We ran SevenNet-l3i5 (machine-learned potential) on a (001) slab of WNiSi (tungsten nickel silicide) in Pnma, #62 (slab thickness = 10.4 Å) and found that its surface formation energy is 2.41 J m-2.
When the (11-20) surface of Li2Nb2Se3S in P3m1 (8.6 Å film) is calculated with r²SCAN+D3(BJ)-ATM, the surface formation energy is 1.49 J m-2.
We ran PET-MAD-S 1.6 (machine-learned potential) on a (100) slab of Ba2ThAg2Se5 (barium thorium silver selenide) in C2/m, #12 (slab thickness = 6.3 Å) and found that its surface formation energy is 0.58 J m-2.
When the (11-20) surface of Sc4InC2S in P-6m2 (5.0 Å film) is calculated with HSE06 hybrid DFT (remark: doubtful: it includes the strain energy of another functional's geometry), the surface formation energy is 1.73 J m-2.
We ran MACE-MPA-0 (machine-learned potential) on a (111) slab of Pd-In compound PdIn2 in Fm-3m, #225 (slab thickness = 11.0 Å) and found that its surface formation energy is 0.61 J m-2.
We ran BLYP on the (100) surface of LaCoN3 in P-1 (12.1 Å film) (remark: doubtful: it includes the strain energy of another functional's geometry) and found that its surface formation energy is 0.52 J m-2.
We ran CHGNet 0.3.0 (machine-learned potential) on a (100) slab of SrCeI4 (strontium cerium iodide) in C2/c, #15 (slab thickness = 4.2 Å) and found that its surface formation energy is 0.17 J m-2.
We ran HSE06 hybrid DFT on the (110) rock-salt NpTe surface (slab thickness = 8.6 Å) (remark: doubtful: it includes the strain energy of another functional's geometry) and found that its surface formation energy is -0.15 J m-2.
We ran MACE-MPA-0 (machine-learned potential) on a (100) slab of Ba-Au-In compound BaAuIn3 in I4mm, #107 (slab thickness = 9.5 Å) and found that its surface formation energy is 0.52 J m-2.
We ran optB86b-vdW on a (110) slab of Cr-Fe-Al compound Cr2FeAl in F-43m, #216 (slab thickness = 8.0 Å) (remark: doubtful: it includes the strain energy of another functional's geometry) and found that its surface formation energy is 2.61 J m-2.
When a (100) slab of In-Ga-Al compound InGa4Al in C2/m, #12 (slab thickness = 10.2 Å) is calculated with PET-OMAD-S (machine-learned potential), the surface formation energy is 0.64 J m-2.
We ran HSE06 hybrid DFT on a (001) slab of Ca2NbN3 (calcium niobium nitride) in C2/c, #15 (slab thickness = 5.3 Å) and found that its surface formation energy is 1.23 J m-2.
When a (10-11) slab of Mo3N2 (molybdenum nitride) in R-3m, #166 (slab thickness = 7.3 Å) is calculated with HSE12s (remark: doubtful: it includes the strain energy of another functional's geometry), the surface formation energy is 2.93 J m-2.
When a (100) slab of Ba-Mg-Ga compound BaMgGa3 in I-4m2, #119 (slab thickness = 6.8 Å) is calculated with r2SCAN meta-GGA, the surface formation energy is 0.89 J m-2.
When a (10-10) slab of Pt-Sn compound Pt3Sn in P63/mmc, #194 (slab thickness = 9.8 Å) is calculated with r2SCAN meta-GGA, the surface formation energy is 1.20 J m-2.
We ran r²SCAN+rVV10 on a (100) slab of Ta-W-Mn compound Ta2WMn in Pmma, #51 (slab thickness = 8.9 Å) and found that its surface formation energy is 3.41 J m-2.
When the (110) NiRu2GeSi2 surface in P4/mmm, #123 (slab thickness = 8.4 Å) is calculated with vdW-DF2 (remark: doubtful: it includes the strain energy of another functional's geometry), the surface formation energy is 0.34 J m-2.
We ran r2SCAN meta-GGA on a (110) slab of Hf-Pd-Ag-In compound HfPdAgIn in F-43m, #216 (slab thickness = 11.6 Å) and found that its surface formation energy is 1.38 J m-2.
We ran DFT (PBEsol) on the (001) surface of NiFe in I41/amd (12.4 Å film) and found that its surface formation energy is 2.65 J m-2.
When a (11-20) slab of Ba3SnN (barium tin nitride) in P63/mmc, #194 (slab thickness = 11.3 Å) is calculated with r2SCAN meta-GGA, the surface formation energy is 0.51 J m-2.
We ran BLYP on the (110) Pd8Si2P surface in C2/m, #12 (slab thickness = 7.7 Å) (remark: doubtful: it includes the strain energy of another functional's geometry) and found that its surface formation energy is 0.87 J m-2.
We ran AM05 on a (110) slab of Ti-W-Al compound Ti2WAl in Fm-3m, #225 (slab thickness = 4.5 Å) (remark: doubtful: it includes the strain energy of another functional's geometry) and found that its surface formation energy is 2.51 J m-2.
When a (100) slab of Au-Ag compound Au3Ag7 in C2/m, #12 (slab thickness = 7.9 Å) is calculated with HSE12s (remark: doubtful: it includes the strain energy of another functional's geometry), the surface formation energy is 0.91 J m-2.
When a (11-20) slab of Ti3MoC4 (titanium molybdenum carbide) in R-3m, #166 (slab thickness = 4.6 Å) is calculated with r²SCAN+rVV10, the surface formation energy is 3.91 J m-2.